- α-alumina (R-3c), C–C complex (C_{O}–C_{O}), charge +2, atom: C with 1 C at 1.25 Å and 3 Al at 2.01 to 2.13 Å, part of the defect: r²SCAN Bader charge of C (ground state) -0.59 e
- bixbyite dysprosium oxide, As in an interstitial position (As_{i}): HSE06 (remark: a lower state may be missing; an unsure finite-size correction; the host's gap may be too narrow; this method missed its lab check; 4f levels left out) transition level above valence band (+5/+3) 0.87 eV, transition level below conduction band (+5/+3) 4.61 eV
- Y2CdGe2 (P4/mbm), r2SCAN structure: HSE06 + Boltzmann transport with a constant mean free path (remark: not checked against measurements) transverse orbital magnetoresistance Δρ/ρ (averaged over three axes, with field times mean free path at 100 T nm) 2.1 %, transverse orbital magnetoresistance Δρ/ρ (averaged over three axes, with field times mean free path at 1000 T nm) 57 %, longitudinal orbital magnetoresistance Δρ/ρ (averaged over three axes, with field times mean free path at 100 T nm) 0.89 %, longitudinal orbital magnetoresistance Δρ/ρ (averaged over three axes, with field times mean free path at 1000 T nm) 17 %
- gaseous Si(NHSiMe3), name: (trimethylsilylamido)silicon: binary-encounter-Bethe (BEB) theory on Hartree-Fock orbitals with an ωB97M-V threshold (remark: not checked against measurements) total electron-impact ionization cross section at 50 eV 17.2 Å², total electron-impact ionization cross section at 70 eV 17.7 Å², total electron-impact ionization cross section at 100 eV 16.9 Å², total electron-impact ionization cross section at 200 eV 12.9 Å², total electron-impact ionization cross section at 500 eV 7.38 Å², total electron-impact ionization cross section at 1000 eV 4.42 Å²
- amorphous oxide with a metal composition of In:Ga:Zn = 4:1:1, O atom (bonded to 3 In and 1 Zn; 2.59 Å from the defect) at an O vacancy holding one H (charge -1; as H on metal; the missing O was bonded to 3 In and 1 Ga; nearest metals In at 2.2 Å, In at 2.2 Å, Ga at 2.6 Å, In at 2.9 Å and In at 3.0 Å): LAK on r2SCAN geometries (remark: such values missed their lab check; a learned potential made the glass; metals trap two of the electrons, and in HSE06 such forms are almost never as stable as charge +1; includes a lasting rearrangement of the glass) quadrupole coupling C_Q of ¹⁷O 3.08 MHz
- reaction [Cu(NH3)2(H2O)4]²⁺ + NH3 ⇌ [Cu(NH3)3(H2O)2]²⁺ + 2 H2O in aqueous solution: ωB97M-V/SMD//B3LYP-D4 with no outer waters (remark: this method missed its lab check; the method's mean absolute error on like measurements is 8.1 log units) log10 of the binding constant at 25 °C 5.7, standard Gibbs energy of reaction at 25 °C -32.4 kJ/mol
- anatase titanium dioxide (I4_1/amd), Al-on-Ti substitution (Al_{Ti}), charge 0, spin 1/2, about Cs symmetry, nucleus: O with 2 Ti at 1.88 to 2.00 Å and 1 Al at 1.89 Å, 2.65 Å from the atom with the most spin, mean of 2 alike: r2SCAN on HSE06 geometries (remark: a lower, rearranged state exists) quadrupole coupling eQVzz/h of ¹⁷O -1.04 MHz, net spin on the atom (in its Voronoi cell) 0.048 electrons
- amorphous oxide with a metal composition of In:Ga:Zn = 1:1:4, Zn atom (neighbours O at 1.94, 1.97 and 2.00 Å; nearest metal Zn at 2.95 Å; 1.91 Å from the defect) with the most spin in its sphere at an O vacancy (charge +1; the missing O was bonded to 4 Zn; nearest metals Zn at 1.8 Å, Zn at 1.9 Å, Zn at 2.0 Å, Zn at 3.0 Å and Zn at 3.3 Å): LAK on r2SCAN geometries (remark: a learned potential made the glass; it may ionize in a larger cell; this form is never the stable one in HSE06) net s spin on the atom (in its PAW sphere) 0.099 electrons, net p spin on the atom (in its PAW sphere) 0.061 electrons, net d spin on the atom (in its PAW sphere) -0.011 electrons
- gaseous MoO⁺, quartet, cation of: molybdenum monoxide: PBE0-D3(BJ)//ωB97X-D3(BJ) (remark: a ground state's spin is unsure) electronic energy of the doublet relative to the quartet 0.23 eV
- an isolated pair of neutral Cs and Pb atoms, lowest electronic state found, spin-unrestricted: scalar-relativistic CCSD(T) (remark: unlike r2SCAN's) net number of unpaired spins (0.9 Å apart) 3, net number of unpaired spins (2.6 Å apart) 1
- gaseous AlF3(py), name: trifluoro(pyridine)aluminium: ωB97M-V//ωB97X-D3(BJ) C 2p share of the extra electron's orbital in the relaxed anion 74 %, N 2p share of the extra electron's orbital in the relaxed anion 23 %, root-mean-square radius of the extra electron's orbital in the relaxed anion 2.0 Å
- monoclinic niobium ditelluride (C2/m), r2SCAN-relaxed structure, b < c < a: HSE06 (remark: without dispersion, so weakly bound layers or chains may lie too far apart) mean Fermi velocity 4.11 ×10⁵ m/s
- Cu2O(100) with a bridging OH density of 5.6 nm⁻², as a model of the native oxide on Cu, reaction C6H11* + H2O → C6H12O + H* at a full inhibitor layer of 3-hexyne (bound by hexyne + H* → C6H11*; 2.8 per nm²), simulation cell cross-section 1.43 nm²: r2SCAN+rVV10 length of the new H-O bond in the product (shorter of two) 0.97 Å, length of the new H-O bond in the product (longer of two) 0.97 Å
- interstitial O in amorphous Ga-Zn oxide (Ga:Zn = 1:2), at a site where it rests at charge 0 as a peroxide ion, with O bonded to Zn at 1.97 Å, Ga at 2.21 Å, Zn at 2.24 Å, and O bonded to Zn at 1.93 Å, Zn at 2.00 Å: HSE06 (remark: a learned potential made the glass; not checked against measurements, and a related check on crystals missed; a single hole may be bound too weakly; one site in one model) transition level below conduction band (0/-1) 0.73 eV, transition level above valence band (0/-1) 2.03 eV
- isolated slab with 6 metal-atom layers built from bulk P42/nmc Hf0.5Zr0.5O2 in the (110) orientation, 3.6 × 3.6 × 5.2 Å cell setting, Hf/Zr ordered in alternate layers, 1 excess O bound as peroxide per 26 Å² of each surface: r2SCAN+rVV10 (remark: not checked against measurements) energy of the crystal that it was cut from relative to the bulk monoclinic (P21/c) phase 94.9 meV per cation
- H2O on the Al-terminated (100) surface of RuAl precovered with 20.5 O/nm², cell cross-section 1.07 nm^2: optB88-vdW//rev-vdW-DF2 (remark: the same calculation in rev-vdW-DF2 missed its lab check on clean surfaces; the surface itself rearranges; the layer has a lower arrangement that the search missed; may include a further rebuilding of the surface) adsorption energy (negative if bound) -1.27 eV, change in adsorption energy from the clean surface (positive if weaker) -0.67 eV
- BH3 adsorbed on Si(100)-(2×1), with one H on each dimer atom, coverage 0.85 per nm², intact: r2SCAN+rVV10 (remark: not checked against measurements) adsorption energy (against half a free B2H6 molecule) 0.22 eV
- aqueous half-reaction [Co(C2H3N3)(H2O)5]³⁺ + e⁻ ⇌ [Co(C2H3N3)(H2O)5]²⁺, ligand, in any protonation state: 1,2,4-triazole: ωB97M-V/SMD//B3LYP-D4 with no outer waters and a literature proton hydration energy (remark: this method missed its lab check; the method's mean absolute error on like measurements is 0.49 V) standard reduction potential vs SHE 2.59 V
- Pca2₁ Hf0.5Zr0.5O2 with 6.25% Sc on cation sites, compensated by vacancies on 1.56% of O sites, single-domain (111) epitaxial film at +2% in-plane biaxial strain, single Hf15Zr15Sc2O63 SQS, 1 ∥ long axis, 3 ∥ polarization defined relative to the fluorite phase: PBEsol (remark: not checked against measurements) elastic constant C44 72 GPa, elastic constant C55 60 GPa, elastic constant C66 97 GPa
- bare (110) face of molybdenum, reaction RuO4 → Ru* + O* + O* + O* + O*, 1.12 nm² periodic slab, gas held at 10 Pa: transition-state theory on rev-vdW-DF2//r2SCAN+rVV10 (remark: this method missed its lab check on sticking probabilities) Arrhenius activation energy of the reaction from the adsorbed state (250 °C) 2.63 eV, log10 of the rate constant of the reaction from the adsorbed state in s⁻¹ (250 °C) -11.4, log10 of the reverse rate constant in s⁻¹ (250 °C) -57.6, log10 of the reaction probability per collision (250 °C) 0.0
- H-covered Ge(001)-2×1, strained by −3.0% in its plane, reaction H* + H* → H2(g) (recombinative desorption) at the two atoms of one dimer (Ge-H and Ge-H), 2.41 nm² cell: transition-state theory on HSE06-D3(BJ)//r2SCAN+rVV10 with a ωB97M-V cluster correction (remark: r2SCAN+rVV10 missed its lab check on barriers) log10 of the rate constant of crossing the barrier in s⁻¹ (300 °C) -7.6, log10 of the rate constant of crossing the barrier in s⁻¹ (400 °C) -4.5, log10 of the rate constant of crossing the barrier in s⁻¹ (500 °C) -2.1
- non-crystalline Y2O3, reaction Y-O + HF → Y-F + H-O of one molecule with one Y-O bond, for one 2.32 Å Y–O bond chosen for its low-energy transition state, attacked Y coordinated by 6 O, leaving O by 3 Y, Y–O–Y angles 96° and 131° to that bond: r2SCAN+rVV10 (remark: this method missed its lab check on reaction energies; a learned potential made the glass; other bonds change too; the search is unsure in glasses with a metal; the molecule falls apart with no barrier) free energy of reaction (each gas at 1 bar, 25 °C) -1.60 eV, free energy of reaction (each gas at 1 bar, 400 °C) -1.01 eV, free energy of reaction (each gas at 1 bar, 900 °C) -0.25 eV
- reaction HiPr-amd* → iPr-amd* + H* on Ni/Si-terminated NiSi(111), HiPr-amd: N,N'-diisopropylacetamidine, iPr-amd: N,N'-diisopropylacetamidinate: harmonic transition-state theory on rev-vdW-DF2 (remark: this method missed its lab check on barriers) log10 of the forward rate constant in s⁻¹ (200 °C) 8.5, log10 of the forward rate constant in s⁻¹ (300 °C) 9.3, log10 of the forward rate constant in s⁻¹ (400 °C) 9.9, log10 of the backward rate constant in s⁻¹ (300 °C, per site at unit coverages) 4.6, log10 of the reaction probability per collision from the gas (300 °C) 0.0
- interstitial H near the interfaces of the ZrO2/SiO2 stack on Si(001), 1.0 Å into the Si from interface 1, the upper (001) face of Si against SiO2, bonded to 2 Si at charge +1, bonded to 1 Zr at charge -1: HISS (remark: one site in one model; a lower state of another sort isn't counted; its depth differs with its charge; the same calculation in HSE06 missed its lab check) effective correlation energy U (charge 0) -2.13 eV
- beta-silicon nitride, C–Mg complex (C_{Si}–Mg_{Si}), charge -2, atom: N with 1 C at 1.32 Å, 1 Si at 1.72 Å and 1 Mg at 2.02 Å, 1.3 Å from the defect: r²SCAN Bader charge of N (ground state) -1.82 e, change in the Bader charge of N (from the perfect crystal) 0.49 e
- amorphous InGaZnO4, O atom (bonded to 1 In, 1 Ga and 2 Zn; 3.99 Å from the defect) at an O vacancy holding one H (charge -1; as H on metal; the missing O was bonded to 2 In and 1 Zn; nearest metals In at 2.0 Å, In at 2.1 Å, Zn at 2.4 Å, Ga at 2.8 Å and Ga at 2.9 Å): LAK on r2SCAN geometries (remark: such values missed their lab check; a learned potential made the glass; metals trap two of the electrons, and in HSE06 such forms are almost never as stable as charge +1) quadrupole coupling C_Q of ¹⁷O -1.10 MHz
- bare TiN(100) surface, butylsilane adsorbed, 1.16 nm² periodic slab, gas held at 10 Pa: transition-state theory on optB88-vdW//r2SCAN+rVV10 (remark: not checked against measurements) log10 of the equilibrium fractional coverage by the intact molecule, ignoring reactions (250 °C) -6.0
- orthorhombic calcium monosilicide (Cmcm), calcium-on-silicon-site plus silicon monovacancy pair: r²SCAN (remark: not checked against measurements; a lower path may exist; uses lower magnetic states in which it wasn't relaxed) migration volume (along b) 34.7 Å³, Vineyard attempt frequency (along b) 6.6 THz, magnitude of the saddle's imaginary frequency (along b) 2.6 THz
- aqueous cleavage of the Si-O bond of Si(CH=CH2)(OH)2-OSiH3 (a cluster model of a low-k film or a silane's monolayer) by H3PO4, 3 extra explicit H2O, [etchant] = 1 M, associative pathway: LC-ωPBE-D3(BJ)/SMD//B3LYP-D4 (remark: this method missed its lab check; in ωB97M-V/SMD it lies below a neighboring minimum, so is no barrier from that side) Gibbs energy of the third transition state relative to the separated reactants (Si-O breaks, 25 °C) 68.4 kJ/mol
- amorphous oxide with a metal composition of In:Ga:Zn = 5:1:3, O atom (of a hydroxyl; neighbours In at 2.18 Å (which has 6 O), Zn at 2.20 Å (6 O), In at 2.25 Å (6 O); H at 0.978 Å; 0.98 Å from the defect) at interstitial H (charge +1; as a hydroxyl; nearest metals In at 2.6 Å, Zn at 2.6 Å, In at 2.6 Å, In at 2.6 Å and In at 2.7 Å), broadening = 1 eV, energy calibrated to expt. ZnO peak: r2SCAN with half a core hole (remark: such values missed their lab check; a learned potential made the glass) onset of the O K-edge absorption (where the cross-section reaches 0.25 Mb) 533.39 eV, centroid of the O K-edge absorption (over 528 to 548 eV) 539.77 eV, peak energy of the O K-edge absorption (1st of 2 peaks) 537.6 eV, peak energy of the O K-edge absorption (2nd of 2 peaks) 540.3 eV
- c-[C(CH(CH3)2)CH2CH2CH(CH3)CHCH]* → c-[C(CH(CH3)2)CH2CH2C(CH3)CHCH]* + H* on Ru(10-15): harmonic transition-state theory on rev-vdW-DF2 (remark: this method missed its lab check on barriers) log10 of the forward rate constant in s⁻¹ (200 °C) 11.8, log10 of the forward rate constant in s⁻¹ (300 °C) 12.1, log10 of the forward rate constant in s⁻¹ (400 °C) 12.3, log10 of the backward rate constant in s⁻¹ (300 °C, per site at unit coverages) 6.7
- t-phase (P42/nmc) HfO2 with Sn dopants on 6.25% of cation sites and non-charge-compensating vacancies on 1.56% of O sites, zero external stress, random alloy modelled by one Hf30Sn2O63 SQS: HSE06 on r2SCAN+rVV10 geometries (remark: not checked against measurements; the tetragonal cell is distorted, and is tetragonal only on average) theoretical band gap (counting any defect levels) 4.08 eV